{"compound": "Pt(111), with a quarter layer of O in fcc hollows (2×2)", "system": "surface Pt atom (bonded to 9 Pt, and to Ru of the adsorbate; 1.2 Å below the adsorbate-free surface's top heavy atom; one of 2 alike) beside the adsorbed product of the step RuCp2 → Ru(C5H5)* + C5H5*, coverage 0.94 per nm²", "method": "PBEsol ΔSCF on r²SCAN+rVV10 geometries", "remark": "its lab check passed, but had no case like this; the program warned about the relaxation's electronic state; the product may have lower forms", "binding energy of the Pt 4f7/2 photoemission line (zero at the Fermi level, calibrated using one measured line) [eV]": 70.90, "binding energy offset of the platinum 4f7/2 photoemission peak from the substrate's own peak [eV]": -0.16}